DFT results

When an adlayer of CH3 on Al-terminated D023-ZrAl3(110) (1.47 nm² cell) is calculated with rev-vdW-DF2 (remark: the surface itself rearranges), the work function for an areal density of 6.8 adsorbates per nm² is 4.48 eV, the layer-averaged Bader charge of the adsorbates at a surface density of 6.8 nm⁻² is -0.71 e, the work function for an areal density of 10.2 adsorbates per nm² is 4.41 eV and the layer-averaged Bader charge of the adsorbates at a surface density of 10.2 nm⁻² is -0.72 e. When a freestanding 4.91-nm-thick (110)-oriented thin film of Mo (Im3̄m) (thickness of 22 atomic planes) is calculated with RPBE on rescaled r2SCAN geometries (remark: this method missed its lab check on elements' work functions), the WF is 4.39 eV. When a freestanding 0.65-nm-thick (112̄0)-oriented thin film of MoP (P6̄m2) (4 atomic layers thick, top surface covered by an ordered oxygen overlayer at 5.6 atoms nm⁻²) is calculated with DFT-r2SCAN (remark: this method missed its lab check on elements' work functions; magnetic here, unlike the bulk, perhaps spuriously), the average work function of the top and bottom surfaces is 5.39 eV. When a freestanding 1.3-nm-thick (110)-oriented thin film of ScAl₃ (Pm3̄m) (9 atomic layers thick, Al-terminated top and bottom, top side covered with 4.2 ordered F adatoms per nm²) is calculated with DFT-r2SCAN (remark: this method missed its lab check on elements' work functions), the average work function of the top and bottom surfaces is 4.05 eV. When initially bare Rh(100), after adsorbing 7.0 F per nm² (1.15 nm² cell) is calculated with RPBE//r2SCAN+rVV10 (remark: r2SCAN+rVV10 missed its lab check on level shifts), the surface work function is 6.16 eV and the Φ(modified) − Φ(unmodified) is 1.24 eV. We ran rev-vdW-DF2 on an adlayer of tmeda on Al-terminated NiAl(100) (1.49 nm² cell, tmeda: tetramethylethylenediamine) (remark: lies above a mixture of thinner and denser layers in rev-vdW-DF2) and found that its work function for an areal density of 2.0 adsorbates per nm² is 1.86 eV and its layer-averaged Bader charge of the adsorbates at a surface density of 2.0 nm⁻² is -0.38 e. We ran PBEsol on rescaled r2SCAN geometries on a freestanding [010]-oriented nanowire, 1.05 nm in diameter, of Ni₂Si (Pnma) (30 atoms/cell, cell formula Ni₂₀Si₁₀) (remark: this method missed its lab check on elements' work functions) and found that its WF is 4.70 eV. We ran DFT-r2SCAN on a freestanding 3.09-nm-thick (100)-oriented thin film of OsSi (Pm3̄m) (atomic layers: 21, termination: Si on both faces) (remark: this method missed its lab check on elements' work functions; magnetic here, unlike the bulk, perhaps spuriously) and found that its WF is 5.25 eV. When initially clean Ta(110) after adsorption of 13.0 Cl atoms per nm² (lateral cell area of 0.92 nm²) is calculated with r2SCAN+rVV10 (remark: this method missed its lab check on level shifts), the surface work function is 3.94 eV and the Φ(modified) − Φ(unmodified) is -1.00 eV. When C₂H₅ on RuAl(110) with mixed Al/Ru termination (simulation cell of 1.01 nm² in the surface plane) is calculated with rev-vdW-DF2, the work function for an areal density of 7.9 adsorbates per nm² is 3.32 eV, the layer-averaged Bader charge of the adsorbates at a surface density of 7.9 nm⁻² is -0.43 e, the work function for an areal density of 8.9 adsorbates per nm² is 3.60 eV and the layer-averaged Bader charge of the adsorbates at a surface density of 8.9 nm⁻² is -0.41 e. When a freestanding 0.84-nm-thick (112̄0)-oriented thin film of Al₃Pd₂ (P3̄m1) (thickness of 4 atomic planes) is calculated with DFT-r2SCAN (remark: this method missed its lab check on elements' work functions), the WF is 4.74 eV. When a free-standing 1.49 nm thick (11-20) film of Al3Ir (P63/mmc) (7 atomic layers) is calculated with DFT-r2SCAN (remark: this method missed its lab check on elements' work functions), the WF is 4.58 eV. We ran DFT-r2SCAN on a freestanding 0.21-nm-thick (100)-oriented thin film of W₂N (I4₁/amd) (1 monolayer) (remark: this method missed its lab check on elements' work functions; magnetic here, unlike the bulk, perhaps spuriously) and found that its WF is 4.55 eV. When a freestanding [001]-oriented nanowire, 1.07 nm in diameter, of IrSi (Pnma) (40 atoms/cell, cell formula Ir₂₀Si₂₀) is calculated with RPBE on rescaled r2SCAN geometries (remark: this method missed its lab check on elements' work functions), the WF is 4.68 eV. When TiSi₂(C54)(001), rearranged from the bare surface, at 15.3 adsorbed O per nm² (lateral cell area of 1.57 nm²) is calculated with rev-vdW-DF2//r2SCAN+rVV10 (remark: a rebuilt layer, which a real surface needn't reach), the surface work function is 4.88 eV and the Φ(modified) − Φ(unmodified) is 0.30 eV. When a freestanding [21̄1̄0]-oriented nanowire, 0.74 nm in diameter, of Al₃Cu₂ (P3̄m1) (12 atoms/cell, cell formula Al₇Cu₅) is calculated with RPBE on rescaled r2SCAN geometries (remark: this method missed its lab check on elements' work functions; partly reconstructed from the ideal cut; may not be converged in k-points), the WF is 4.13 eV. We ran PBEsol on rescaled r2SCAN geometries on a freestanding [0001]-oriented nanowire, 0.44 nm in diameter, of Al₃Pt₂ (P3̄m1) (5 atoms/cell, cell formula Al₃Pt₂) (remark: this method missed its lab check on elements' work functions) and found that its WF is 4.38 eV. We ran RPBE on rescaled PBEsol geometries on a freestanding 1.21-nm-thick (100)-oriented thin film of Ni (Fm3̄m) (thickness of 7 atomic planes) (remark: this method missed its lab check on elements' work functions) and found that its WF is 4.71 eV. When initially clean Al(100) after adsorption of 18.9 S atoms per nm² (lateral cell area of 1.27 nm²) is calculated with rev-vdW-DF2//r2SCAN+rVV10 (remark: a rebuilt layer, which a real surface needn't reach; r2SCAN+rVV10 missed its lab check on level shifts), the surface work function is 4.82 eV and the Φ(modified) − Φ(unmodified) is 0.38 eV. When a freestanding 1.19-nm-thick (0001)-oriented thin film of Co (P6₃/mmc) (6 atomic layers thick, top surface covered by an ordered fluorine overlayer at 9.6 atoms nm⁻²) is calculated with r2SCAN on rescaled PBEsol geometries (remark: this method missed its lab check on elements' work functions), the average work function of the top and bottom surfaces is 5.53 eV. When a free-standing 0.88 nm thick (100) film of TaN (Fm-3m) (4 atomic layers) is calculated with RPBE on rescaled r2SCAN geometries (remark: this method missed its lab check on elements' work functions), the WF is 2.89 eV. When an adsorbed CH3C5H4 layer on iridium (100) (simulation cell of 1.19 nm² in the surface plane) is calculated with rev-vdW-DF2 (remark: a forced packing, past saturation), the work function for an areal density of 4.2 adsorbates per nm² is 3.78 eV and the layer-averaged Bader charge of the adsorbates at a surface density of 4.2 nm⁻² is -0.26 e. When ZrN(100) slab, initially bare, with S surface coverage of 1.2 atoms per square nanometre (lateral cell area of 0.84 nm²) is calculated with RPBE//r2SCAN+rVV10, the surface work function is 3.54 eV and the Φ(modified) − Φ(unmodified) is 1.42 eV. We ran rev-vdW-DF2//r2SCAN+rVV10 on initially clean Pd(111) after adsorption of 7.6 O atoms per nm² (lateral cell area of 0.79 nm²) (remark: a rebuilt layer, which a real surface needn't reach; its electronic state is in doubt; r2SCAN+rVV10 missed its lab check on level shifts; r2SCAN+rVV10's magnetism here may be an artefact) and found that its surface work function is 6.19 eV and its Φ(modified) − Φ(unmodified) is 0.69 eV.